C₃₄H₄₄ (space group P1̄, no. 2), under 3 GPa pressure by vdW-DF2 -> electron effective mass 2.43 m_e
C₂H₆Hg₂O₆Se₂ (space group C2/c, no. 15), under 6 GPa pressure by r2SCAN+D3(BJ) -> electron effective mass 0.47 m_e
defect chalcopyrite HgIn₂Te₄ by PBEsol+D3 -> electron effective mass 0.05 m_e
Na₂AgTlF₆ (space group R3, no. 146), (112̄0)-plane biaxial strain: -3% by r2SCAN -> electron effective mass 0.61 m_e
C5H9NO6S (space group P-1), +3% uniaxial strain along [001], other dimensions held by r2SCAN+D3(BJ) (remark: doubtful) -> electron effective mass 4.84 m_e
C₁₃H₁₀N₄O₅ (space group C2, no. 5) by rVV10 (remark: doubtful) -> electron effective mass 3.79 m_e
BaSrSn₂Cl₁₂ (space group R3̄m, no. 166) by r2SCAN -> electron effective mass 0.43 m_e
anatase (TiO₂), applied [001]–[110] shear of +1.5% by PBEsol -> electron effective mass 0.56 m_e [lab value: unstrained TiO2 (anatase, I41/amd): electron mass = 1 m_e (smallest effective mass, slightly oxygen-deficient)]